Calculated properties

Task: estimate the hybrid DFT (HSE06) result for Rb substituting for K in CsKSb3 (Fmmm) (1 in 6) (remark: doubtful: it includes the strain energy of another functional's geometry).
Answer: ΔE<sub>sub</sub> -0.04 eV

Task: estimate the hybrid DFT (HSE06) result for PtNi2Al3 (P-3m1).
Answer: calculated E<sub>gap</sub> 0.00 eV